Simulation summary

Formula	Space group	System	Theory	Remark	Result
wurtzite BeO	P63mc, hexagonal	vacancy–H defect pair (Vac_Be–H_i), defect charge -1, Cs point symmetry	PBEsol at r2SCAN's lattice	-	bond length H-O (at the defect) 1.018 Å; distance H···O (to the nearest acceptor that the defect's H faces) 2.064 Å
PH3 adsorbed on Si(111), with one F on each top Si atom	-	coverage 0.87 per nm², intact	r2SCAN+rVV10	an idealized termination	net Bader charge on the adsorbate 0.10 e; vacuum level shift on adsorption -0.47 eV
reaction HCOOH* → HCO* + OH* on Ru(10-15) precovered with 2.4 Me-amd per nm²	-	1.69 nm² cell, Me-amd: N,N'-dimethylacetamidinate	harmonic transition-state theory on r2SCAN+rVV10//rev-vdW-DF2	the same calculation in rev-vdW-DF2 missed its lab check on clean surfaces' barriers; any barrier to entering the layer is left out	log10 of the reaction probability per collision from the gas (300 °C, if the layer doesn't block it) 0.0
amorphous In-Ga mixed oxide with a molar In-to-Ga ratio of 2:1	-	Ga atom (with a share of the trapped electrons; neighbours O at 1.91, 1.94 and 1.95 Å; nearest metal In at 2.72 Å; 3.99 Å from the defect) at an O vacancy holding one H (charge -1; as H on metal; the missing O was bonded to 2 In and 1 Ga; nearest metals Ga at 1.9 Å, In at 2.1 Å, In at 2.3 Å, In at 3.2 Å and Ga at 3.3 Å)	DFT-r2SCAN	a learned potential made the glass; metals trap two of the electrons, and in HSE06 such forms are almost never as stable as charge +1	gain of s electrons in the atom's sphere (relative to the same atom without the defect) 0.10
a-In–Ga–Zn–O with cation ratio In:Ga:Zn = 1:2:1	-	O atom (neighbours Ga at 1.85 Å (which has 4 O), Ga at 1.95 Å (4 O), Ga at 1.97 Å (4 O); 2.09 Å from the defect) at an O vacancy (charge +2; the missing O was bonded to 2 Ga and 1 Zn; nearest metals Ga at 1.9 Å, Zn at 2.3 Å, Ga at 2.6 Å, Zn at 3.2 Å and Zn at 3.2 Å), broadening = 1 eV, energy calibrated to expt. ZnO peak	r2SCAN with half a core hole	such values missed their lab check; a learned potential made the glass	onset of the O K-edge absorption (where the cross-section reaches 0.25 Mb) 532.14 eV; centroid of the O K-edge absorption (over 528 to 548 eV) 539.02 eV; peak energy of the O K-edge absorption (1st of 4 peaks) 534.8 eV; peak energy of the O K-edge absorption (2nd of 4 peaks) 537.2 eV; peak energy of the O K-edge absorption (3rd of 4 peaks) 539.1 eV; peak energy of the O K-edge absorption (4th of 4 peaks) 544.6 eV
amorphous In-Ga mixed oxide with a molar In-to-Ga ratio of 1:2	-	In atom (bonded to 5 O; to 6 O without the defect; 2.28 Å from the defect) at an O vacancy (charge +2; the missing O was bonded to 3 In and 1 Ga; nearest metals In at 2.3 Å, In at 2.3 Å, Ga at 2.5 Å, In at 2.9 Å and Ga at 3.6 Å)	DFT-r2SCAN	not checked against measurements; a learned potential made the glass; includes a lasting rearrangement of the glass; without the cell's charged background, about 0.2 eV higher per unit of positive charge; with the core hole its sign may differ	initial-state In 1s binding-energy shift (relative to its element's mean in the defect-free film) 0.14 eV; initial-state In 1s binding-energy shift (relative to the same atom without the defect) 0.14 eV
layered hexagonal (held flat) AlN with Ca on 16.7% of the cation sites and Ti on 16.7% of the cation sites	-	clamped to the wurtzite phase's (0001) plane at -3% biaxial strain, one quasi-random Al32Ca8Ti8N48 cell	DFT-r2SCAN	not checked against measurements	energy relative to the wurtzite film 535.9 meV per formula unit
hydrogen-containing Σ = 5 (001) twist boundary in face-centred cubic Cu	-	solute in interstitial positions, 3.13 per nm² of boundary area	LAK + Landauer transport	the same calculation in r2SCAN missed its lab check on pure metals' clean boundaries; may not be converged	specific resistance added to the clean boundary's 0.089 fΩ m²
Al3Sc	Pm-3m	randomly placed Mg atoms on Al sites, 5.8 per 100 lattice sites, or 8% of the Al sites, atoms at rest, averaged over directions	r2SCAN + Kubo-Greenwood on PBEsol geometries	-	residual resistivity 10.6 μΩ cm; residual resistivity per defect concentration 1.8 μΩ cm per % of sites
the aqueous cleavage of the Ga-N bond of GaF2(H2O)-NHGa(OH)2(H2O) (a cluster model of GaN) by acid hydrolysis with H3O⁺	-	3 further explicit waters, etchant at 1 mol/L, hydrolysis	ωB97M-V/SMD//B3LYP-D4	this method missed its lab check; the metal has fewer neighbors than in many solids, so may react far more easily than its film; the metal may hold too few waters; ωB97M-V's barriers on metals are below measured ones; forms with a further bridge, which can be much lower, were left out	Gibbs energy barrier at 25 °C (largest rise from the reactants or any minimum reached first) 79.8 kJ/mol; log10 of the Eyring rate per bond in s⁻¹ (25 °C, 1 mol/L of etchant) -1.2
MoC	P-6m2	V migration by the vacancy mechanism, on Mo's site, paired with a vacancy of Mo, rich limits set by the pure elements or spontaneous vacancies, ignoring other compounds	optB86b-vdW on r2SCAN geometries	the same calculation in r2SCAN missed its lab check; diffusion in real samples may be far faster	activation energy of diffusion with equilibrium vacancies (Mo-rich) 8.93 eV; activation energy of diffusion with equilibrium vacancies (C-rich) 8.48 eV
O/Au(111) with 1.1 O atoms nm⁻² adsorbed on the originally clean surface	-	reaction H2O(g) → O(surface) + H2(g), in-plane supercell area: 0.87 nm2	r2SCAN+rVV10	this method missed its lab check	mean reaction energy (from zero up to this coverage) 2.28 eV
AlCl2(ad) → AlCl(ad) + Cl(ad) on Al/Co-terminated CoAl(110) precovered with 5.5 × 10¹⁴ P atoms/cm²	-	periodic surface cell of 0.91 square nanometres	r2SCAN+rVV10//rev-vdW-DF2	the same calculation in rev-vdW-DF2 missed its lab check on clean surfaces' barriers; the energy of spin polarization is rev-vdW-DF2's; the saddle has no imaginary mode on a rigid slab; the surface itself rearranges; the slab's lower magnetic state isn't used	reverse activation barrier from the separately adsorbed products 0.26 eV
glassy Ta2O5	-	reaction Ta-O + CH3OH → Ta-OCH3 + H-O of one molecule with one Ta-O bond, one bond chosen as representative, 2.03 Å long, coordination 6 O at the attacked Ta and 3 Ta at the leaving O, angles to the bond at that O 130° and 135°	r2SCAN+rVV10	a learned potential made the glass; other bonds change too	zero-point correction to the energy of the molecule beside the bond before it reacts (relative to the free gas and the empty glass) 0.16 eV
hydroxylated monoclinic HfO2(-111), with 2.3 terminal OH and 2.3 bridging OH per nm²	-	reaction O-H* + HfCl4 → O-HfCl3* + HCl (first ligand exchange), 1.31 nm² cell	RPBE//r2SCAN+rVV10	not checked against measurements; other bonds change too	adsorption energy before reaction (negative if bound) -0.46 eV
amorphous In-Zn mixed oxide with a molar In-to-Zn ratio of 1:2	-	O atom (bonded to 1 In and 3 Zn; 3.02 Å from the defect) at interstitial H (charge -1; as H on metal; nearest metals Zn at 1.6 Å, Zn at 1.7 Å, Zn at 3.2 Å, Zn at 3.2 Å and Zn at 3.2 Å)	HSE06 on r2SCAN geometries	such values missed their lab check; a learned potential made the glass; usually not the lowest form at this charge	quadrupole coupling C_Q of ¹⁷O -2.26 MHz
4H-SiC	-	Mg–Ti defect pair (Mg_Si–Ti_Si), 4H polytype, charge 0, spin 1, on the quasi-cubic site of Si and the quasi-cubic site of Si, about C1 symmetry, nucleus: C with 3 Si at 1.85 to 1.87 Å and 1 Mg at 2.14 Å, with the most spin	r2SCAN on HSE06 geometries	the ground state is unsure; in a test radical the isotropic part was over 25% off the all-electron value	isotropic ¹³C hyperfine coupling a 34.4 MHz; axial ¹³C hyperfine coupling b (A∥ = a + 2b) 22.4 MHz
bulk AlSb (F-43m) in which C substitutes for 6.25% of the Sb (N_C = 1.1×10²¹ cm⁻³)	-	periodically repeated neutral impurity, at the pure host's r2SCAN+rVV10 lattice constants, SOC not included	HSE06 on r2SCAN geometries	this method missed its lab check	optical effective mass (undoped host with as many holes in rigid bands) 0.437 m_e; unscreened plasma energy (undoped host with as many holes in rigid bands) 1.84 eV
CH2OH adsorbed on Ir(100)	-	-	rev-vdW-DF2	some starts fell apart, so it may be short-lived	net Bader charge on the adsorbate -0.05 e; work function change on adsorption (one adsorbate per 1.19 nm²) -0.48 eV; highest harmonic wavenumber of the adsorbate 3455 cm-1
CoCp(CO)2 adsorbed on fluorinated monoclinic ZrO2(-111), with 18.0 F per nm²	-	undissociated, 0.75 molecules/nm²	ωB97M-V//r2SCAN+rVV10	not checked against measurements; the surface is metastable, as it has a lower form; a bond of the surface opens	adsorption energy (negative if bound) -0.83 eV
aqueous [Ag(C3H4N2)2]⁺	-	linear, singlet, ligand bound by 2 ring N, protonated at ring N ×2; ligand, in any protonation state: pyrazole	ωB97M-V/SMD//B3LYP-D4 with 12 explicit outer waters	-	total intrinsic atomic orbital charge on the outer waters 0.15 e
Zn-doped rock-salt MgO (8 Zn replacing Mg in 16 formula units)	-	space group P1, single quasi-random configuration, relaxed stress-free cell	DFT-PBEsol	not checked against measurements	lowest zone-center optical phonon (32-atom cell, no LO-TO splitting) 134 cm-1; highest zone-center optical phonon (32-atom cell, no LO-TO splitting) 541 cm-1
GaN(10-10) slab with each top Ga terminated by a single NH2 and each top N by a single H	-	Cl atom (no bond to the surface; accepting 5 H bonds from N) of reacted HCl (split into Cl (with no bond to the surface) and H (on N)), surface coverage 1.01 nm⁻²	PBEsol ΔSCF on r2SCAN+rVV10 geometries	its lab check passed, but had no case like this; other products may be lower	core-level Cl 2p3/2 binding energy (from the vacuum level of the adsorbate-free surface, calibrated to one measured line) 201.48 eV
O-vacancy complex with 2 N in place of 2 neighboring O, near the interface between amorphous SiO2 and the amorphous InGaZnO4 beneath it	-	1.6 Å deep in a-SiO2, measured from interface 1	DFT-HSE06	one site in one model; a metastable level; includes a wider rearrangement of the stack; this method missed its lab check	transition level above valence band of amorphous InGaZnO4 (+3/+2) 2.21 eV; transition level above valence band of amorphous InGaZnO4 (+2/+1) 1.68 eV